Computed values

Crystal & Symmetry & Case & Method & Aluminum-27 nuclear quadrupole coupling eQV_zz/h [MHz] & Spin-up minus spin-down electron count in the atom's Voronoi cell [electrons] \\
\hline
aluminium nitride & - & Al-site Mo ($\mathrm{Mo_{Al}}$), charge -1, spin 2, about C1 symmetry, nucleus: Al with 4 N at 1.82 to 1.91 Å, 3.11 Å from the atom with the most spin & PBEsol on HSE06 geometries & -4.73 & 0.057 \\
α-aluminium oxide & R$\bar{3}$c & C–Ga complex ($\mathrm{C_{Al}}$–$\mathrm{Ga_{Al}}$), charge +2, spin 1/2, about C1 symmetry, nucleus: Al with 5 O at 1.80 to 1.94 Å, 1.88 Å from the atom with the most spin & DD-PBE0 on HSE06 geometries & 5.58 & -0.004 \\